Ga4NbO8 (space group C2/m)
functional: r²SCAN
largest atomic magnetic moment: 0.26 Bohr magnetons
net magnetization: 0.00 T
energy of the lowest non-ferromagnetic order relative to the ferromagnetic state: -22 meV per magnetic atom

MnGaGe (space group P4/nmm)
functional: r²SCAN
largest atomic magnetic moment: 3.42 Bohr magnetons
net magnetization: 0.00 T
absolute spin polarisation at the Fermi level: 0.00 %
energy of the lowest non-ferromagnetic order relative to the ferromagnetic state: -18 meV per magnetic atom
experiment: ordered moment = 1.66 μB (Cu2Sb type, for Mn, M(I) site), saturation magnetisation = 0.417 T (293 K)

V2Mn3Ga (space group Cmmm)
functional: r²SCAN
largest atomic magnetic moment: 3.16 Bohr magnetons
net magnetization: 0.59 T
absolute spin polarisation at the Fermi level: 39 %

NiO<sub>4</sub>V (space group C2/m)
functional: r²SCAN+U
largest atomic magnetic moment: 1.67 Bohr magnetons
net magnetization: 0.00 T
energy of the lowest non-ferromagnetic order relative to the ferromagnetic state: -1 meV per magnetic atom

B<sub>2</sub>FeRh<sub>5</sub>Ti<sub>2</sub> (space group P4/mbm)
functional: r²SCAN
remark: the magnetic order is undecided
largest atomic magnetic moment: 3.35 Bohr magnetons
net magnetization: 0.35 T
absolute spin polarisation at the Fermi level: 50 %
energy of the lowest non-ferromagnetic order relative to the ferromagnetic state: 7 meV per magnetic atom
experiment: saturation moment per atom = 0.23 μB (5 K, at 7 T)

CrNdO<sub>6</sub>Te (space group P-31c)
functional: r²SCAN+U
remark: 4f moments left out
largest atomic magnetic moment: 2.43 Bohr magnetons
net magnetization: 0.00 T
energy of the lowest non-ferromagnetic order relative to the ferromagnetic state: -5 meV per magnetic atom

MnO<sub>6</sub>SnSr<sub>2</sub> (space group Fm-3m)
functional: r²SCANh
largest atomic magnetic moment: 2.53 Bohr magnetons
net magnetization: 0.00 T
energy of the lowest non-ferromagnetic order relative to the ferromagnetic state: -10 meV per magnetic atom

Mn<sub>3</sub>NNi antiperovskite
functional: r²SCAN
largest atomic magnetic moment: 3.08 Bohr magnetons
net magnetization: 0.00 T
absolute spin polarisation at the Fermi level: 0.00 %
energy of the lowest non-ferromagnetic order relative to the ferromagnetic state: -42 meV per magnetic atom

LiO<sub>4</sub>VZr (space group Imma)
functional: r²SCAN+U+rVV10
largest atomic magnetic moment: 1.52 Bohr magnetons
net magnetization: 0.00 T
energy of the lowest non-ferromagnetic order relative to the ferromagnetic state: -5 meV per magnetic atom

F<sub>4</sub>MnTl (space group C2/c)
functional: r²SCAN+U
remark: the magnetic order is undecided
largest atomic magnetic moment: 3.29 Bohr magnetons
net magnetization: 0.51 T
energy of the lowest non-ferromagnetic order relative to the ferromagnetic state: 0.0 meV per magnetic atom
experiment: F4MnTl (phase not stated): ordered moment = 3.13 μB (for Mn, 1.34 K, neutron powder diffraction)

Fe<sub>8</sub>Hf<sub>3</sub>Mn (space group R3m)
functional: r²SCAN
largest atomic magnetic moment: 3.65 Bohr magnetons
net magnetization: 1.32 T
absolute spin polarisation at the Fermi level: 5 %
energy of the lowest non-ferromagnetic order relative to the ferromagnetic state: 81 meV per magnetic atom

Co<sub>5</sub>FeGa<sub>6</sub> (space group Immm)
functional: r²SCAN
largest atomic magnetic moment: 1.65 Bohr magnetons
net magnetization: 0.00 T
absolute spin polarisation at the Fermi level: 0.00 %

AlFe<sub>3</sub>Na<sub>4</sub>O<sub>8</sub> (space group P1)
functional: r²SCAN
largest atomic magnetic moment: 3.61 Bohr magnetons
net magnetization: 0.00 T
energy of the lowest non-ferromagnetic order relative to the ferromagnetic state: -279 meV per magnetic atom

Ac<sub>2</sub>MnO<sub>5</sub> (space group Pnma)
functional: r²SCAN+rVV10
largest atomic magnetic moment: 2.40 Bohr magnetons
net magnetization: 0.00 T
energy of the lowest non-ferromagnetic order relative to the ferromagnetic state: -13 meV per magnetic atom

G-phase Co<sub>16</sub>Ge<sub>7</sub>Nb<sub>6</sub>
functional: r²SCAN
largest atomic magnetic moment: 1.38 Bohr magnetons
net magnetization: 0.00 T
absolute spin polarisation at the Fermi level: 0.00 %
energy of the lowest non-ferromagnetic order relative to the ferromagnetic state: -39 meV per magnetic atom

CaNi<sub>2</sub>O<sub>6</sub>Pr (space group Pmn2<sub>1</sub>)
functional: r²SCAN
remark: 4f moments left out
largest atomic magnetic moment: 0.60 Bohr magnetons
net magnetization: 0.11 T
absolute spin polarisation at the Fermi level: 100 %
energy of the lowest non-ferromagnetic order relative to the ferromagnetic state: 28 meV per magnetic atom

KCuPO<sub>4</sub>·H<sub>2</sub>O (space group P2<sub>1</sub>/c)
functional: r²SCAN+U
remark: the magnetic order is undecided
largest atomic magnetic moment: 0.72 Bohr magnetons
net magnetization: 0.00 T
energy of the lowest non-ferromagnetic order relative to the ferromagnetic state: 0.0 meV per magnetic atom

O<sub>6</sub>VY<sub>3</sub> (space group R-3)
functional: r²SCAN+U
remark: the magnetic order is undecided
largest atomic magnetic moment: 1.59 Bohr magnetons
net magnetization: 0.17 T
energy of the lowest non-ferromagnetic order relative to the ferromagnetic state: 0.0 meV per magnetic atom

CuF<sub>7</sub>NaNi<sub>2</sub> (space group C2/c)
functional: r²SCAN+U+rVV10
remark: the magnetic order is undecided
largest atomic magnetic moment: 1.72 Bohr magnetons
net magnetization: 0.09 T
energy of the lowest non-ferromagnetic order relative to the ferromagnetic state: -12.3 meV per magnetic atom

Fe<sub>12</sub>Mn<sub>17</sub> (space group I-43m)
functional: r²SCAN
largest atomic magnetic moment: 3.74 Bohr magnetons
net magnetization: 0.183 T
absolute spin polarisation at the Fermi level: 5 %

Fe<sub>4</sub>Zn<sub>5</sub> (space group I4/mmm)
functional: r²SCAN
largest atomic magnetic moment: 2.80 Bohr magnetons
net magnetization: 1.07 T
absolute spin polarisation at the Fermi level: 30 %
energy of the lowest non-ferromagnetic order relative to the ferromagnetic state: 15 meV per magnetic atom

MgFeTi4O10 (space group Amm2)
functional: r²SCAN+U
largest atomic magnetic moment: 3.40 Bohr magnetons
net magnetization: 0.00 T
energy of the lowest non-ferromagnetic order relative to the ferromagnetic state: -12 meV per magnetic atom

IrN<sub>3</sub>Sr<sub>3</sub> (space group P6<sub>3</sub>/m)
functional: r²SCAN
largest atomic magnetic moment: 0.17 Bohr magnetons
net magnetization: 0.08 T
absolute spin polarisation at the Fermi level: 66 %

W3Co3N (space group Fd-3m)
functional: r²SCAN
largest atomic magnetic moment: 1.81 Bohr magnetons
net magnetization: 0.76 T
absolute spin polarisation at the Fermi level: 9 %
energy of the lowest non-ferromagnetic order relative to the ferromagnetic state: 67 meV per magnetic atom

TiCuSn (space group P63mc)
functional: r²SCAN
remark: the magnetic order is undecided
largest atomic magnetic moment: 0.41 Bohr magnetons
net magnetization: 0.00 T
absolute spin polarisation at the Fermi level: 0.00 %
energy of the lowest non-ferromagnetic order relative to the ferromagnetic state: -2 meV per magnetic atom

Sr4Mo3O10 (space group I4/mmm)
functional: r²SCAN
largest atomic magnetic moment: 0.81 Bohr magnetons
net magnetization: 0.00 T
absolute spin polarisation at the Fermi level: 0.00 %

As<sub>2</sub>CrNi (space group Pnnm)
functional: r²SCAN
largest atomic magnetic moment: 2.74 Bohr magnetons
net magnetization: 0.00 T
absolute spin polarisation at the Fermi level: 0.00 %
energy of the lowest non-ferromagnetic order relative to the ferromagnetic state: -11 meV per magnetic atom

AlCoLu (space group Amm2)
functional: r²SCAN
remark: the magnetic order is undecided
largest atomic magnetic moment: 1.65 Bohr magnetons
net magnetization: 0.00 T
absolute spin polarisation at the Fermi level: 0.00 %
energy of the lowest non-ferromagnetic order relative to the ferromagnetic state: -2 meV per magnetic atom

Ni (space group Fm-3m)
functional: r²SCAN
largest atomic magnetic moment: 0.81 Bohr magnetons
net magnetization: 0.82 T
absolute spin polarisation at the Fermi level: 76 %
experiment: ordered moment = 0.6 μB (fcc, for Ni, 0 K, neutron diffraction), saturation magnetisation = 0.609 T (300 K)

Ba<sub>3</sub>Fe<sub>2</sub>O<sub>6</sub> (space group P2<sub>1</sub>/c)
functional: r²SCAN+U
largest atomic magnetic moment: 3.66 Bohr magnetons
net magnetization: 0.00 T
energy of the lowest non-ferromagnetic order relative to the ferromagnetic state: -104 meV per magnetic atom

BaGdZn2Ge2 (space group P63/mmc)
functional: r²SCAN
largest atomic magnetic moment: 7.11 Bohr magnetons
net magnetization: 0.00 T
absolute spin polarisation at the Fermi level: 0.00 %
energy of the lowest non-ferromagnetic order relative to the ferromagnetic state: -11 meV per magnetic atom

CrF5 (space group Pbcm)
functional: r²SCAN+U+rVV10
largest atomic magnetic moment: 0.84 Bohr magnetons
net magnetization: 0.00 T
energy of the lowest non-ferromagnetic order relative to the ferromagnetic state: -3 meV per magnetic atom